Computed values

crystal; symmetry; system; functional; remark; result
Ru(0001) (clean surface); -; "surface Ru atom (bonded to 9 Ru, and to O of the adsorbate; level with the adsorbate-free surface's top heavy atom) beside intact adsorbed EtOH, at a coverage of 0.99/nm²"; r2SCAN+rVV10; -; "shortest bond length Ru-Ru 2.60 Å; longest bond length Ru-Ru 2.73 Å; bond length Ru-O (to the adsorbate) 2.25 Å"
Si₂H₆* dissociation to 2 SiH₃* on Ir(111) pre-covered with 7.8 Si atoms/nm²; -; A = 1.03 nm²; rev-vdW-DF2; this method missed its lab check on clean surfaces' barriers; "activation barrier from the adsorbed reactant 0.72 eV; reverse activation barrier from the separately adsorbed products 2.00 eV; energy of the transition state relative to the gas-phase reactant 0.37 eV"
tetragonal InCuPt₂; P4/mmm, No. 123; r²SCAN geometry; DFT (PBEsol); -; "ballistic conductance per area (across the (001) plane) 0.555 ×10¹⁵ S/m²; ballistic conductance per area (across the (100) plane) 0.417 ×10¹⁵ S/m²; ballistic conductance per area (across the (110) plane) 0.418 ×10¹⁵ S/m²; ballistic conductance per area (across the (101) plane) 0.512 ×10¹⁵ S/m²; ballistic conductance per area (across the (111) plane) 0.487 ×10¹⁵ S/m²"
HfO2; Pca21; F on O's site, on the O site with 3 Hf neighbours at a mean 2.10 Å, net spin 0 μB at charge +1 and 1 μB at charge 0; DFT (r2SCAN); "one charge is never the lowest (negative U); the host itself traps this carrier about as well; this method missed its lab check"; "transition level above valence band (+1/0) 4.78 eV; transition level below conduction band (+1/0) 0.16 eV"
a-Si₃N₄ with 4.3 NH₂/nm² and 4.3 NH/nm²; -; "reaction Mo(PhEt)2 → Mo(PhEt)* + PhEt (Mo(PhEt)2 = bis(ethylbenzene)molybdenum) at a full inhibitor layer of acetylacetone (enol) (bound by Hacac + NH2* → C5H7O2* + NH3; 3.4 per nm²), less one molecule per cell,, in-plane cell area 1.16 nm², pressure of the gas 10 Pa"; transition-state theory on r2SCAN+rVV10; "not checked against measurements; crowded by its periodic images; from a constrained structure, not a true saddle; its edge-sharing tetrahedra may be unusually reactive; one patch of a glass that a learned potential made; the slab has a lower form; the true top may be higher; with estimated vibrations"; "log10 of the prefactor of the reaction from the adsorbed state in s⁻¹ (250 °C) 11.1; log10 of the rate constant of the reaction from the adsorbed state in s⁻¹ (250 °C) -22.5"
low-density a-InGaZnO₄ model with ρ = 5.53 g·cm⁻³; -; "In atom (bonded to 6 O; 2.85 Å from the defect) at an O vacancy holding two H (charge 0; as two H on metals; the missing O was bonded to 2 In, 1 Ga and 1 Zn; nearest metals Ga at 1.7 Å, Zn at 2.1 Å, In at 2.5 Å, In at 2.8 Å and Ga at 2.9 Å)"; DFT (r2SCAN); "not checked against measurements; a learned potential made the glass; with the core hole its sign may differ"; "initial-state In 1s binding-energy shift (relative to its element's mean in the defect-free film) -0.10 eV; initial-state In 1s binding-energy shift (relative to the same atom without the defect) -0.28 eV"
YCd3; Cmcm; r2SCAN structure, axes c < a < b; LAK; -; mean Fermi velocity 7.06 ×10⁵ m/s
amorphous Ta₂O₅ with 4.7 OH per 100 Å² of surface; -; reaction O-H* + HfCp2Cl2 → O-Hf(C5H5)2Cl* + HCl (HfCp2Cl2 = dichlorobis(cyclopentadienyl)hafnium), in-plane cell area 1.27 nm², pressure of the gas 10 Pa; transition-state theory on HSE06-D3(BJ)//r2SCAN+rVV10; "r2SCAN+rVV10 missed its lab check on sticking probabilities; one patch of a glass that a learned potential made; the slab has a lower form; with estimated vibrations"; "Arrhenius activation energy of the reaction from the adsorbed state (250 °C) 0.73 eV; log10 of the rate constant of the reaction from the adsorbed state in s⁻¹ (250 °C) 4.4; log10 of the reverse rate constant in s⁻¹ (250 °C) 10.6; log10 of the reaction probability per collision (250 °C) 0.0"
aqueous cleavage of the Si-O bond of Si(CH(CH3)2)(OH)2-OSiH3 (a cluster model of a low-k film or a silane's monolayer) by HF; -; 3 additional explicit H₂O, etchant at 1 mol L⁻¹, associative reaction path; ωB97M-V/C-PCM//B3LYP-D4; "this method missed its lab check; in ωB97M-V/SMD it lies below a neighboring minimum, so is no barrier from that side"; Gibbs energy of the second transition state relative to the separated reactants (H transfer, 25 °C) 59.1 kJ/mol
bare Co(0001) slab; -; reaction Ru(C6H6)(chd) → Ru(chd)* + C6H6* (Ru(C6H6)(chd) = (benzene)(1,3-cyclohexadiene)ruthenium), supercell area of 0.84 nm²; r2SCAN+rVV10; not checked against measurements; reaction energy (from the separated reactants to the adsorbed products, with the surface annealed) -2.65 eV
perovskite SrTiO₃ with 4 Ti replaced by Hf in a supercell of 8 formula units; -; one quasi-random cell, stress-free, space group Cc, pseudocubic axes a ≤ b ≤ c, single domain at 0 K and fixed strain; r2SCAN+rVV10 with PBEsol's Born charges and ε∞; "this method missed its lab check; seems to include a switch that may be irreversible; the cell is polar, so this may be a frozen ferroelectric's response; omits the quantum motion that keeps real SrTiO3 non-polar"; "permittivity between fields of ±1 MV/cm (along a) 113; polarization induced by 1 MV/cm (along a, in the stiffer sense) 5.18 μC/cm²; energy density stored at 1 MV/cm (along a, in the stiffer sense) 2.41 J/cm³; polarization induced by 1 MV/cm (along a, in the softer sense) 14.71 μC/cm²; energy density stored at 1 MV/cm (along a, in the softer sense) 2.60 J/cm³"
CoSn-type InNi; -; -; TASK; not checked against measurements; "product ρλ of resistivity and mean free path (constant mean free path, along a) 31.4 ×10⁻¹⁶ Ω m²; product ρλ of resistivity and mean free path (constant mean free path, along c) 6.09 ×10⁻¹⁶ Ω m²; product ρλ of resistivity and mean free path (constant mean free path, averaged over directions) 13.2 ×10⁻¹⁶ Ω m²"
a 6-atom Ti cluster on bare TiN(111), ending in Ti; -; lowest form found, unreacted with the surface; DFT (PBEsol); "the same calculation in r2SCAN+rVV10 missed its lab check; includes a change of the slab's own moment; a larger cell may hold a lower, longer shape; the slab's magnetism may be an artefact"; energy to detach one atom as an isolated adatom 0.55 eV
monoclinic ZrO₂; -; As(Zr) defect, charge 0, spin 1/2, about C1 symmetry, nucleus: O with 1 As at 1.78 Å and 2 Zr at 2.18 to 2.25 Å, 1.78 Å from the atom with the most spin; r2SCAN on HSE06 geometries; "this charge is never the stable one; in a test radical the isotropic part was over 25% off the all-electron value"; "isotropic ¹⁷O hyperfine coupling a -42.1 MHz; axial ¹⁷O hyperfine coupling b (A∥ = a + 2b) -15.2 MHz"
cubic WN; Pm-3m, No. 221; Si(W) defect, chemical potentials bounded by the elemental phases or spontaneous vacancy formation, competing compounds not considered; PBEsol on r2SCAN geometries; not checked against measurements; "solution energy (W-rich, Si from bulk Si) 2.15 eV; solution energy (N-rich, Si from bulk Si) 1.05 eV"
bare Cu(111); -; band of the umbrella of CH3 bonded to C (one mode per cell) at the reacting site after the step EtSH → SEt* + H* (EtSH dissociates at a bond to H), 0.9 nm² cell; rev-vdW-DF2; "such values missed their lab check in r2SCAN+rVV10; the product may have lower forms"; harmonic wavenumber 1352 cm-1